Simulation summary

Crystal	Space group	Case	Functional	Remark	Result
alpha-Al$_{2}$O$_{3}$	R$\bar{3}$c, #167	Co$_{\mathrm{i}}$, charge 0, spin 1/2, about C1 symmetry	DD-PBE0 on HSE06 geometries	this charge is never the stable one	total spin-up minus spin-down population of the Al atoms -0.14 electrons; total spin-up minus spin-down population of the Co atoms 1.16 electrons; total spin-up minus spin-down population of the O atoms -0.03 electrons
monoclinic ZrO$_{2}$	-	nearest-neighbor C$_{\mathrm{O}}$–Al$_{\mathrm{Zr}}$ pair, charge +2, spin 1/2, on the O site with 3 Zr at a mean 2.09 Å, about C1 symmetry	r2SCAN on HSE06 geometries	-	total spin-up minus spin-down population of the Al atoms 0.03 electrons; total spin-up minus spin-down population of the C atoms 0.52 electrons; total spin-up minus spin-down population of the O atoms 0.27 electrons; total spin-up minus spin-down population of the Zr atoms 0.18 electrons
w-AlN	-	nearest-neighbor H$_{\mathrm{i}}$–Mg$_{\mathrm{Al}}$ pair, charge +1, spin 1/2, about Cs symmetry	PBEsol on HSE06 geometries	-	total spin-up minus spin-down population of the Al atoms 0.02 electrons; total spin-up minus spin-down population of the H atoms 0.00 electrons; total spin-up minus spin-down population of the Mg atoms 0.02 electrons; total spin-up minus spin-down population of the N atoms 0.96 electrons
hexagonal GeO$_{2}$	-	nearest-neighbor Al$_{\mathrm{Ge}}$–Al$_{\mathrm{Ge}}$ pair, charge -1, spin 1/2, about C1 symmetry	PBEsol on HSE06 geometries	-	total spin-up minus spin-down population of the Al atoms -0.01 electrons; total spin-up minus spin-down population of the Ge atoms 0.00 electrons; total spin-up minus spin-down population of the O atoms 1.01 electrons
wurtzite GaN	P63mc	Al on Ga's site next to Mn on Ga's site, charge -1, spin 5/2, about C1 symmetry	HSE	-	total spin-up minus spin-down population of the Al atoms 0.01 electrons; total spin-up minus spin-down population of the Ga atoms 0.10 electrons; total spin-up minus spin-down population of the Mn atoms 4.57 electrons; total spin-up minus spin-down population of the N atoms 0.32 electrons
HfZrO$_{4}$	Pc, #7	nearest-neighbor W$_{\mathrm{Hf}}$–Al$_{\mathrm{Hf}}$ pair, polar orthorhombic phase, Hf and Zr in alternate (001) planes, charge 0, spin 1/2, about C1 symmetry	HSE	-	total spin-up minus spin-down population of the Al atoms 0.00 electrons; total spin-up minus spin-down population of the Hf atoms 0.01 electrons; total spin-up minus spin-down population of the O atoms 0.21 electrons; total spin-up minus spin-down population of the W atoms 0.76 electrons; total spin-up minus spin-down population of the Zr atoms 0.03 electrons
hexagonal La$_{2}$O$_{3}$	P$\bar{3}$m1, #164	nearest-neighbor Sr$_{\mathrm{La}}$–Al$_{\mathrm{La}}$ pair, charge 0, spin 1/2, about C1 symmetry	DD-PBE0 on HSE06 geometries	a lower, rearranged state exists	total spin-up minus spin-down population of the Al atoms 0.00 electrons; total spin-up minus spin-down population of the La atoms -0.01 electrons; total spin-up minus spin-down population of the O atoms 1.01 electrons; total spin-up minus spin-down population of the Sr atoms 0.00 electrons
4H-SiC	P6$_{3}$mc, #186	nearest-neighbor B$_{\mathrm{C}}$–Al$_{\mathrm{Si}}$ pair, 4H polytype, charge -1, spin 1/2, on the hexagonal site of Si and the quasi-cubic site of C, about Cs symmetry	PBEsol on HSE06 geometries	-	total spin-up minus spin-down population of the Al atoms 0.13 electrons; total spin-up minus spin-down population of the B atoms 0.41 electrons; total spin-up minus spin-down population of the C atoms 0.36 electrons; total spin-up minus spin-down population of the Si atoms 0.11 electrons
baddeleyite-type HfO$_{2}$	-	nearest-neighbor Sc$_{\mathrm{Hf}}$–Al$_{\mathrm{Hf}}$ pair, charge -1, spin 1/2, about C1 symmetry	DD-PBE0 on HSE06 geometries	this charge is never the stable one	total spin-up minus spin-down population of the Al atoms -0.01 electrons; total spin-up minus spin-down population of the Hf atoms -0.02 electrons; total spin-up minus spin-down population of the O atoms 1.02 electrons; total spin-up minus spin-down population of the Sc atoms 0.01 electrons
rutile SnO$_{2}$	-	nearest-neighbor In$_{\mathrm{Sn}}$–Al$_{\mathrm{Sn}}$ pair, charge -1, spin 1/2, about Cs symmetry	PBEsol on HSE06 geometries	-	total spin-up minus spin-down population of the Al atoms -0.01 electrons; total spin-up minus spin-down population of the In atoms 0.00 electrons; total spin-up minus spin-down population of the O atoms 1.03 electrons; total spin-up minus spin-down population of the Sn atoms -0.02 electrons
diamond cubic Si	-	nearest-neighbor Au$_{\mathrm{Si}}$–Al$_{\mathrm{Si}}$ pair, charge 0, spin 1, about C3v symmetry	DD-PBE0 on HSE06 geometries	the ground state is unsure	total spin-up minus spin-down population of the Al atoms 0.03 electrons; total spin-up minus spin-down population of the Au atoms 0.29 electrons; total spin-up minus spin-down population of the Si atoms 1.68 electrons
tetragonal SrTiO$_{3}$	-	nearest-neighbor H$_{\mathrm{i}}$–Al$_{\mathrm{Ti}}$ pair, charge +1, spin 1/2, about C1 symmetry	r2SCAN on HSE06 geometries	some of the distortion may be the host's own	total spin-up minus spin-down population of the Al atoms -0.01 electrons; total spin-up minus spin-down population of the H atoms 0.00 electrons; total spin-up minus spin-down population of the O atoms 1.05 electrons; total spin-up minus spin-down population of the Sr atoms -0.01 electrons; total spin-up minus spin-down population of the Ti atoms -0.03 electrons
rutile (TiO$_{2}$)	-	nearest-neighbor Ga$_{\mathrm{Ti}}$–Al$_{\mathrm{Ti}}$ pair, charge -1, spin 1/2, about C1 symmetry	HSE	this charge is never the stable one	total spin-up minus spin-down population of the Al atoms -0.01 electrons; total spin-up minus spin-down population of the Ga atoms -0.01 electrons; total spin-up minus spin-down population of the O atoms 1.04 electrons; total spin-up minus spin-down population of the Ti atoms -0.03 electrons
cubic diamond (C)	-	nearest-neighbor Mg$_{\mathrm{C}}$–Al$_{\mathrm{C}}$ pair, charge +1, spin 1, about C3v symmetry	DD-PBE0 on HSE06 geometries	-	total spin-up minus spin-down population of the Al atoms 0.00 electrons; total spin-up minus spin-down population of the C atoms 1.90 electrons; total spin-up minus spin-down population of the Mg atoms 0.10 electrons
monoclinic Ga$_{2}$O$_{3}$	-	nearest-neighbor Mg$_{\mathrm{Ga}}$–Al$_{\mathrm{Ga}}$ pair, charge 0, spin 1/2, on the Ga site with 6 O at a mean 2.00 Å and the Ga site with 6 O at a mean 2.00 Å, about C1 symmetry	PBEsol on HSE06 geometries	-	total spin-up minus spin-down population of the Al atoms -0.01 electrons; total spin-up minus spin-down population of the Ga atoms -0.01 electrons; total spin-up minus spin-down population of the Mg atoms 0.00 electrons; total spin-up minus spin-down population of the O atoms 1.02 electrons